Calculated properties

[r2SCAN meta-GGA] tetragonal LaMn2Si2B (001) surface (P4/mmm, No. 123), terminated by La over Si: workfunction = 2.6 eV
[r2SCAN meta-GGA] hexagonal titanium digermanide (10-10) surface (P6_222, No. 180), terminated by a half-occupied layer of Ge over Ge: workfunction = 4.5 eV